DFT results

crystal  case  functional  remark  reaction energy E_rxn, non-interacting separate adsorbates [eV]
SiCl2I* → SiCl2* + I* on Si/Ti-terminated Ti5Si3(0001)  -  rev-vdW-DF2  not checked against measurements; the program warned about an electronic state  -1.49
Al(CH3)2I* dissociating to Al(CH3)2* + I* on Al/Cu-terminated η2-CuAl(001) (b < c < a)  -  r2SCAN+rVV10//rev-vdW-DF2  this method puts whole depositions too far uphill  0.11
the reaction Al(N(CH3)2)2I* → Al(N(CH3)2)I* + N(CH3)2* on Al-terminated D023-ZrAl3(110)  -  r2SCAN+rVV10//rev-vdW-DF2  this method puts whole depositions too far uphill  -0.38
surface reaction H2O(ads) + F(ads) → HF(ads) + OH(ads) on Ir(211) bearing 12.8 preadsorbed F per nm²  1.09 nm² cell  r2SCAN+rVV10//rev-vdW-DF2  not checked against measurements; the layer rearranges into a higher form than its reference, and a lower one may exist; an adsorbed state may be short-lived  -0.32